DFT results

AlNb4Mo5 (P4/mmm) | LDA | density of electronic states g(E) within roughly 0.2 eV on either side of the Fermi level 0.865 states/eV per atom
L12 Pt3Ga | mBEEF | density of electronic states g(E) within roughly 0.2 eV on either side of the Fermi level 0.533 states/eV per atom | average v_F 3.790 10⁵ m/s
PdPt2NiGe2 (P3m1), at 4.5 GPa | r²SCAN | density of electronic states g(E) within roughly 0.2 eV on either side of the Fermi level 0.362 states/eV per atom
IrAg2CuAl4 (P3m1), +1.5% biaxial strain parallel to (0001) | r²SCAN | density of electronic states g(E) within roughly 0.2 eV on either side of the Fermi level 0.227 states/eV per atom | strain energy E_s 5.151 meV/atom | average in-plane stress (tensile positive) 3.766 GPa
CuNi2Sn (P4/mmm) | GGA-PBEsol | density of electronic states g(E) within roughly 0.2 eV on either side of the Fermi level 0.550 states/eV per atom | average v_F 4.729 10⁵ m/s
Ni5Si (P-62m), +0.75% [11-20] uniaxial strain | GGA-PBEsol | density of electronic states g(E) within roughly 0.2 eV on either side of the Fermi level 1.244 states/eV per atom | strain energy E_s 0.413 meV/atom | σ (uniaxial, tension positive) 1.695 GPa
PtNb2S4Se2 (C2/m), -1.2% biaxial strain in the (010) plane | SOGGA11 | density of electronic states g(E) within roughly 0.2 eV on either side of the Fermi level 0.174 states/eV per atom
SnGe3 (R3m), at 1.5 GPa | optB88-vdW | density of electronic states g(E) within roughly 0.2 eV on either side of the Fermi level 0.049 states/eV per atom